Calculated properties

Formula, Symmetry, Functional, Result, expt.
Y6NiAl2, P-62m, r²SCAN, μ_0M_s 0.15 T; DOS spin polarization at EF 53 %, -
C26H18Br2Cl2CuN4O6S2, P-1, r2SCAN+rVV10, μ_0M_s 0.017 T, -
Sr2LuIrO6, P2_1/c, r²SCAN, μ_0M_s 0.17 T; DOS spin polarization at EF -100 %, -
TaMoO5, C2/c, r2SCAN+U, μ_0M_s 0.14 T, -
Cs4KCr3Cl12, I4/mmm, r2SCAN+U+rVV10, μ_0M_s 0.23 T, -
hexagonal cesium nickel fluoride, -, r2SCAN+U, μ_0M_s 0.27 T, "CsNiF3 (phase not stated): saturation moment per atom 0.12 μB (4.2 K, not the form ordering near 2.7 K)"
NH4AmHP3O10, P-1, r2SCAN+rVV10, μ_0M_s 0.33 T, -
YbS2Cl2, P-1, r2SCAN+rVV10, μ_0M_s 0.032 T; DOS spin polarization at EF -88 %, -
In2GaNpBr6, R3, r2SCAN+rVV10, μ_0M_s 0.13 T, -
ScNi3Ge2, P6/mmm, r²SCAN, μ_0M_s 0.13 T; DOS spin polarization at EF 10 %, -
C12H12CoN10O10S2, P-1, r2SCAN+rVV10, μ_0M_s 0.071 T, -
Ce2AuP3, Pnma, r²SCAN, μ_0M_s 0.17 T; DOS spin polarization at EF 78 %, -